crystal	system	method	remark	result
protolytic elimination of H₂ from AlH(CH₃)₂ + N₂H₄ to form Al(NH₂NH)(CH₃)₂ in the gas phase	-	PBE0-D3(BJ)//ωB97X-D3(BJ)	the same calculation in ωB97M-V missed its lab check on activation energies	activation enthalpy ΔH‡ at 298 K for the singlet pathway from isolated reactants -11.0 kJ mol⁻¹
hydroxylated monoclinic HfO2(001), with 7.6 bridging OH per nm²	reaction O-Hf(C5H5)(NMe2)2* + H2O → O-Hf(C5H5)(NMe2)(OH)* + HNMe2 (co-reactant's ligand exchange; following O-H* + HfCp(NMe2)3 → O-Hf(C5H5)(NMe2)2* + HNMe2; the grafted Hf is bonded to two O and one OH of the surface), 1.06 nm² cell	rev-vdW-DF2//r2SCAN+rVV10	r2SCAN+rVV10 missed its lab check on barriers; a higher saddle may lie on the way; the barrier may be largely the molecule's release from another site	activation energy with respect to the adsorbed reactant 0.87 eV; ETS relative to separated reactants 0.05 eV; reverse barrier from the adsorbed products 1.19 eV; maximum uphill energy along the full pathway through desorption, from any state to any later one 0.87 eV
O_i in a-InGaZnO₄ (quench rate 3 K/ps)	charge -2, as an oxide ion, with O bonded to Ga at 1.89 Å, Zn at 1.92 Å, In at 2.14 Å	r²SCAN	a learned potential made the glass	highest harmonic frequency from a partial Hessian of the defect atoms only 600 1/cm; QTAIM charge of that O atom -1.32 e
α-cristobalite SiO2(101) with 4.9 single silanols per nm²	butanethiol adsorbed, 1.63 nm² cell	transition-state theory on HSE06-D3(BJ)//r2SCAN+rVV10	not checked against measurements	activation energy of non-dissociative desorption at 250 °C (Arrhenius) 0.65 eV; log10[k_des,mol (s⁻¹)] at 150 °C 9.7; log10[k_des,mol (s⁻¹)] at 250 °C 11.2; log10[k_des,mol (s⁻¹)] at 350 °C 12.2; log10[k_des,mol (s⁻¹)] at 450 °C 12.9
a shorted capacitor of polar (Pca21) Hf0.5Zr0.5O2 (111) between Ni(111) electrodes	6 cation planes thick, ordered alloy, fcc Ni strained to fit the film, abrupt single-domain model, polarization counted from cubic fluorite, planes counted from the interface that the polarization points away from	r2SCAN+rVV10	not checked against measurements	average Bader charge of the cations in cation plane 1 2.58 e; average Bader charge of the cations in cation plane 2 2.67 e; average Bader charge of the cations in cation plane 3 2.67 e; average Bader charge of the cations in cation plane 4 2.67 e; average Bader charge of the cations in cation plane 5 2.67 e; average Bader charge of the cations in cation plane 6 2.52 e
C-type Y₂O₃	Cl incorporated on the O sublattice (Cl(O)), defect charge of +1	r²SCAN	-	net atomic charge from Bader analysis for one O atom 4.7 Å from the center of the defect -1.45 e; net atomic charge from Bader analysis for one O atom 4.9 Å from the center of the defect -1.46 e
W/o-Hf₀.₅Zr₀.₅O₂/W stack in short circuit ((001)-oriented Pca2_1 film, (110)-oriented metal)	8-cation-plane ordered alloy film, W (bcc) strained to match, abrupt contacts, up-polarized single-domain state, P vs. cubic fluorite, top contact with 1/2 added H per terminal cation	r2SCAN+rVV10	the same calculation in HSE06 missed its lab check	conduction-band offset from the electrode Fermi level (P away from the interface) 1.60 eV; Schottky barrier for electrons ΦBn (P toward the contact) 1.76 eV; EF − EV at the interface that the polarisation points away from 3.02 eV; hole Schottky barrier height with polarization pointing toward the interface 2.86 eV
near-interface Si dangling bond with three Si back-bonds at HfO₂/Si(001)	0.6 Å into the Si from interface 1, the upper (001) face of Si against HfO2, total charge 0, reaction: Si• + H2 → Si-H + H	LC-ωPBE	one path at one site in one model; the released atom ends up bonded, not free; the same calculation in HSE06 missed its lab check	IS energy referenced to the separated reactants, neutral dangling bond and gas-phase H₂ 0.35 eV; ETS − E(DB⁰) − E(H₂, gas) 1.42 eV; final-state energy on the reaction path, measured from the unreacted neutral dangling bond and isolated H₂ 0.70 eV; reaction energy at infinite separation of reactants and products 1.10 eV